compound & space group & functional & lowest optical-branch frequency at the BZ center (negative for an imaginary mode) [cm-1] \\
\hline
rhombohedral ordered Hg0.5Zn0.5Se & R3m, #160 & r2SCAN & 30.04 \\
HfGe3O8 & Immm & MACE-MPA-0 (machine-learned potential) & 83.16 \\